Calculated properties

monoclinic CoPdNi2Ge4 in Pm, -1.5% uniaxial strain along [100]; PBE; DOS within ~0.2 eV of EF: 0.326 states/eV per atom
monoclinic Ir2CoNiSi4 in Pm, +1.8% shear strain between [001] and [010]; PBE (remark: doubtful); DOS within ~0.2 eV of EF: 0.251 states/eV per atom
Pd5TlAs in P4/mmm, -1% uniaxial strain along [100]; r²SCAN; DOS within ~0.2 eV of EF: 0.154 states/eV per atom; E(ε) − E(0): 0.472 meV per atom; uniaxial tensile stress (negative in compression): -0.890 GPa
rhombohedral NaAg4Bi2 in R-3m, on the lattice of NaAg4Sb2; PBE+D3(BJ); DOS within ~0.2 eV of EF: 0.284 states/eV per atom
CsKCr4As4 in C2/m; LDA; DOS within ~0.2 eV of EF: 0.342 states/eV per atom
rock salt TiN; LDA; DOS within ~0.2 eV of EF: 0.396 states/eV per atom; Fermi-surface average of vF: 7.387 10⁵ m/s
orthorhombic Nb3MoN4 in Pmm2, +3% uniaxial strain along [010]; optB88-vdW; DOS within ~0.2 eV of EF: 0.302 states/eV per atom
trigonal Ni2In3 in P-3m1; LDA; DOS within ~0.2 eV of EF: 0.318 states/eV per atom
monoclinic TiNbMo2 in P2/m; r²SCAN; DOS within ~0.2 eV of EF: 1.062 states/eV per atom; Fermi-surface average of vF: 4.178 10⁵ m/s
Pb4CCl4 in I4/mmm, on the lattice of Cd4CCl4; PBE (remark: doubtful); DOS within ~0.2 eV of EF: 0.287 states/eV per atom
hexagonal CdZnSi in P-6m2, at 4 GPa; PBE+D3(BJ); DOS within ~0.2 eV of EF: 0.360 states/eV per atom
face-centered cubic Pd, at 2.5 GPa; RPBE+SOC; DOS within ~0.2 eV of EF: 2.014 states/eV per atom; Fermi-surface average of vF: 2.929 10⁵ m/s
cubic AuCl in Fm-3m; PBEsol; DOS within ~0.2 eV of EF: 0.333 states/eV per atom; Fermi-surface average of vF: 3.847 10⁵ m/s
hexagonal PdCoNi2 in P-6m2; PBEsol; DOS within ~0.2 eV of EF: 1.252 states/eV per atom; Fermi-surface average of vF: 2.738 10⁵ m/s; spin polarization near the Fermi level: -70.98 %; max. atomic spin moment ms: 1.776 μ_B; direction-averaged Drude plasma frequency: 6.124 eV; ab-plane unscreened plasma frequency: 6.555 eV
trigonal YAl2Ge2 in P-3m1; PBEsol; DOS within ~0.2 eV of EF: 0.307 states/eV per atom; direction-averaged Drude plasma frequency: 4.741 eV; ab-plane unscreened plasma frequency: 5.650 eV; c-axis unscreened plasma energy: 1.894 eV; direction-averaged resistivity scaling figure of merit (ρ0λ): 17.79 10⁻¹⁶ Ω m²; basal-plane ρλ: 12.72 10⁻¹⁶ Ω m²
tetragonal Pb2ZnTe3 in I4/mmm, at 1 GPa; PBE (remark: doubtful); DOS within ~0.2 eV of EF: 0.088 states/eV per atom